A defect pair of a substitutional magnesium impurity at the hafnium site and a hydrogen interstitial defect in monoclinic hafnium(IV) oxide [P2<sub>1</sub>/c] (charge -1, C1 symmetry, local vibrational mode: the 2nd highest of 3, a bend or wag of H across its bond to O) was studied in RPBE at r2SCAN's lattice, where its ω<sub>harm</sub> equals 1215 cm-1. Within scalar-relativistic LDA, an isolated pair of neutral Zn and Zr atoms (lowest electronic state found, relative to the separate atoms) (remark: not checked against measurements) is found to have an interatomic potential at 1.3 Å of 34.49 eV, an interatomic potential at 1.4 Å of 22.71 eV, an interatomic potential at 1.5 Å of 14.99 eV, an interatomic potential at 1.6 Å of 9.825 eV, an interatomic potential at 1.8 Å of 3.868 eV and an interatomic potential at 2 Å of 1.026 eV. the intermediate in the aqueous cleavage of the Ga-As bond of Ga(OH)2(H2O)-AsH2 (a cluster model of GaAs) by acid hydrolysis with H3O⁺ (3 further explicit waters, etchant at 1 mol/L, hydrolysis; at this point: with the bond whole and no new group other than water on the metal) was studied in ωB97M-V/SMD//B3LYP-D4, where its Wiberg bond index of the Ga–As bond to the leaving group equals 0.73, its IAO net charge q(Ga) of the central atom equals 1.22 e and its net atomic charge of the leaving As from IAO population analysis equals 0.43 e. Within HSE06 on r2SCAN geometries, interstitial H (charge 0; as H on metal; nearest metals Zn at 2.0 Å, Zn at 2.1 Å, Ga at 2.8 Å, Zn at 2.9 Å and Ga at 3.0 Å) in In-Ga-Zn oxide (amorphous, 2:2:1 metal atomic ratio) (remark: not checked against measurements; a learned potential made the glass; this form is never the stable one in HSE06) is found to have an rms width of the whole ESR spectrum from In, Ga and H hyperfine coupling of 21.4 mT, an overall ESR hyperfine broadening from In, Ga and H nuclei (standard deviation σ, single dominant nucleus excluded) of 1.4 mT and a participation ratio P of the spin distribution (~170-atom cell, whole cell = 1) of 0.022. Within harmonic transition-state theory on r2SCAN+rVV10//rev-vdW-DF2, the reaction MeCpH* → (MeCp)* + H* on Rh(211) (MeCpH: 1-methylcyclopentadiene) (remark: the same calculation in rev-vdW-DF2 missed its lab check on barriers; the slab's lower magnetic state isn't used) is found to have a lg(k<sub>fwd</sub>/s⁻¹) at 200 °C of 7.7, a lg(k<sub>fwd</sub>/s⁻¹) at 300 °C of 8.6, a lg(k<sub>fwd</sub>/s⁻¹) at 400 °C of 9.3, a 300 °C reverse rate constant per site at unit coverages, log10(k/s⁻¹) of 4.4 and a log10 of the fraction of gas-phase collisions with the surface that lead to reaction at 300 °C of 0.0. the Au–Hg pair (neutral atoms, isolated) (lowest electronic state found) was studied in scalar-relativistic r2SCAN, where its relative energy E<sub>rel</sub> of the second-lowest vs. the lowest electronic configuration found at 0.45 Å equals 0.80 eV, its relative energy E<sub>rel</sub> of the second-lowest vs. the lowest electronic configuration found at 0.5 Å equals 0.81 eV, its relative energy E<sub>rel</sub> of the second-lowest vs. the lowest electronic configuration found at 0.6 Å equals 0.85 eV, its relative energy E<sub>rel</sub> of the second-lowest vs. the lowest electronic configuration found at 1.1 Å equals 0.84 eV, its relative energy E<sub>rel</sub> of the second-lowest vs. the lowest electronic configuration found at 1.2 Å equals 0.21 eV and its relative energy E<sub>rel</sub> of the second-lowest vs. the lowest electronic configuration found at 1.4 Å equals 0.64 eV. filled skutterudite SrRu<sub>4</sub>Sb<sub>12</sub> (r2SCAN structure) was studied in r2SCAN + spin-orbit coupling + Boltzmann transport with a constant mean free path (remark: the same calculation in r2SCAN missed its lab check; may not be converged), where its single-band carrier concentration at 295 K from the absolute value of the mean R<sub>H</sub> equals 9.45 ×10²² cm⁻³ and its ratio of Hall mobility to mean free path (in nm) at 295 K equals 0.112 cm²/(V s). Within r2SCAN+rVV10, wurtzite GaN doped with Be on 6.25% of cation sites and charge-compensated by vacancies on 2.08% of the N sites (stress-free, one quasi-random Ga45Be3N47 cell, uniform polarization reversal through the layered hexagonal structure) (remark: this method missed its lab check; real films switch at far lower fields) is found to have a forward intrinsic coercive field (maximum-slope estimate from the switching path) of 41.3 MV/cm and an E<sub>c</sub>,int from the path's maximum slope, backward direction of 40.2 MV/cm. solid W(C4H6)3 (C4H6 has SMILES C=CC=C) (molecular crystal, space group P63/m, 2 formula units per primitive cell, hypothetical packing copied from the Mo analogue, an ordered model of a disordered crystal) was studied in r2SCAN+rVV10//rev-vdW-DF2 (remark: the same calculation in rev-vdW-DF2 missed its lab check on differences between like compounds; melting and decomposition are ignored), where its log10 vapour pressure (Pa) at 25 °C equals -2.2, its log10 vapour pressure (Pa) at 75 °C equals 0.1, its log10 vapour pressure (Pa) at 125 °C equals 1.9, its log10 vapour pressure (Pa) at 175 °C equals 3.3 and its T<sub>subl</sub> at p<sub>sat</sub> = 1 Torr equals 405 K. CH<sub>2</sub> on an otherwise clean Ir(111) surface (coverage 0.98 per nm², intact) was studied in rev-vdW-DF2 (remark: the same calculation in r2SCAN+rVV10 missed its lab check; at best metastable, as a reacted form is lower in r2SCAN+rVV10), where its adsorption energy E<sub>ads</sub> (negative = exothermic) equals -4.40 eV. An In atom (neighbours O at 2.04, 2.17, 2.18, 2.25, 2.32 and 2.56 Å; nearest metal Zn at 3.12 Å; 5.46 Å from the defect) at an O vacancy (charge +1; the missing O was bonded to 1 Ga and 2 Zn; nearest metals Ga at 1.7 Å, Zn at 2.1 Å, Zn at 2.4 Å, Ga at 3.2 Å and Ga at 3.4 Å) in amorphous form of InGaZnO<sub>4</sub> was studied in LAK on r2SCAN geometries (remark: not checked against measurements; a learned potential made the glass; it may ionize in a larger cell; the isotropic part lacks core polarization; this form is never the stable one in HSE06), where its isotropic hyperfine parameter a for In-115 equals 63.2 MHz, its ¹¹⁵In A-tensor principal value (smallest by absolute value) equals 61.7 MHz, its ¹¹⁵In hyperfine coupling tensor principal component (intermediate in magnitude) equals 61.8 MHz and its principal hyperfine parameter A<sub>ii</sub> of ¹¹⁵In (largest in magnitude) equals 66.1 MHz. Within HSE06, a defect pair of the oxygen vacancy and a hydrogen interstitial defect in bixbyite diindium trioxide (net spin 0 μB at charge +3 and 1 μB at charge +2) (remark: one charge is never the lowest (negative U); the pair isn't bound at some charges) is found to have a ΔQ (+3/+2) of 1.99 amu^½ Å and a maximum atomic displacement between charge states +3 and +2 of 0.09 angstrom. Within rev-vdW-DF2, CH3C(O)CHCCH2 adsorbed on Al/Ir-terminated IrAl(110) is found to have an adsorption zero-point energy difference, adsorbed minus free state of 0.08 eV, an adsorbate net charge from Bader charge analysis of -0.84 e, an adsorption-induced work function shift Δφ for a surface area of 1.02 nm² per adsorbate of -0.86 eV and a harmonic ν<sub>max</sub> of the adsorbate of 3054 cm-1. Within r2SCAN, an adsorbed Si atom on Pd/Si-terminated Pd<sub>2</sub>Si(0001) (Fe<sub>2</sub>P type) (ideal cut, lowest-energy termination) (remark: this method missed its lab check on pure metals' adatoms; the crystal distorts easily, so it may depend on the cell) is found to have a migration activation energy of 1.03 eV and an activation energy for diffusion (formation + migration), stoichiometric crystal at 300 °C of 1.62 eV. Within ωB97M-V//ωB97X-D3(BJ), the gas-phase dissociative electron attachment e⁻ + Y(OMe) → Y + OCH3⁻ (remark: not checked against measurements; an atom's spin-orbit lowering may be too small) is found to have a thermochemical reaction threshold ΔE(0 K) of 3.60 eV. the breakup of surface-bound C<sub>2</sub>H<sub>5</sub> into an adsorbed C<sub>2</sub>H<sub>4</sub> fragment and one hydrogen adatom on the scandium/silicon-terminated (010) face of ScSi (c the shortest axis, b the longest) was studied in RPBE//rev-vdW-DF2, where its activation barrier relative to the adsorbed reactant equals 0.80 eV.